Calculated properties

A thin (311)-oriented layer of ytterbium trialuminide (thickness ≈ 8 Å, Pb substituted for the outermost Al) was studied in DFT-LDA, where its work function Φ equals 3.91 eV.
Within r2SCAN meta-GGA, the (110) surface of Y4ScAg5 (space group P4/mmm) (5.0 Å film) is found to have a work function Φ of 3.27 eV.
The (010) surface of orthorhombic ordered Sn0.25Ge0.75 (space group Imm2) (H-terminated 20.5 Å slab) was studied in r2SCAN+D3(BJ), where its work function Φ equals 4.26 eV.
Within BEEF-vdW, the (0001) surface of hexagonal tricopper silicide (space group P6_3/mmc) (8.1-Å-thick slab) (remark: doubtful) is found to have a work function Φ of 4.93 eV.
The (10-11) surface of trigonal Ca6Sn2O (space group P-3m1) (12.3-Å-thick slab) was studied in r2SCAN+D3(BJ)-ATM, where its work function Φ equals 3.08 eV.
The (11-20) surface of hexagonal InGa4Bi (space group P6/mmm) (7.1-Å-thick slab) was studied in HSE06 hybrid DFT, where its work function Φ equals 4.03 eV.
Experiment gives Nb3B4 (Immm) a work function of 3.88 eV (extrapolated to 0 K from linear high-temperature dependence). The (010) surface of orthorhombic Nb3B4 (space group Immm) (6.6-Å-thick slab) was studied in r2SCAN+rVV10, where its work function Φ equals 4.52 eV.
Within DFT (PBEsol), the (11-20) surface of hexagonal Ta2CN (space group P-6m2) (5.9-Å-thick slab) is found to have a work function Φ of 4.41 eV.